DFT results

compound  system  method  remark  Zn 2p3/2 BE (vs. E_vac of the adsorbate-free surface, one-point calibration to experiment) [eV]
hydroxylated wurtzite ZnO(0001) surface with 5.6 OH per nm² in bridge sites  surface Zn atom (bonded to 4 O; 1.2 Å below the adsorbate-free surface's top heavy atom; one of 4 alike) beside reacted SiH2Cl2 (split into ClH2Si (on O) and Cl (on Zn)), adsorption density 0.92 nm⁻²  HSE06 ΔSCF on r2SCAN+rVV10 geometries  its lab check passed, but had no case like this; the slab has an unscreened polarization field; the slab's own field lowers the top's lines by roughly 0.2 eV against the substrate's; its calibration, in a metal, may not carry over; other products may be lower  1024.43